formula & space group & system & theory & one-dimensional root-mean-square displacement of sodium at 298 K from r2SCAN [Å] \\
\hline
AlNaTe$_2$ & I4/mcm & element: Na & r2SCAN+rVV10, harmonic & 0.228 \\